Simulation summary

Calculations on Hf2ZrTiSe8 (space group C2/m) with vdW-DF-cx yield an electronic density of states near the Fermi level (within about 0.4 eV) of 0.183 states/eV per atom.

Calculations on Ca₂Ni₃ intermetallic (space group #164) with GGA-PBEsol yield an incompressibility of 43 GPa.

Calculations on Nb₃Co₂Cu intermetallic (space group #123) with MACE-MPA-0 (machine-learned potential) yield a formation energy per atom of 0.0 eV per atom.

With LDA, we obtain for KAgCl3 (space group R-3c) (remark: doubtful: it includes the strain energy of another functional's geometry) a formation energy per atom of -1.2 eV per atom.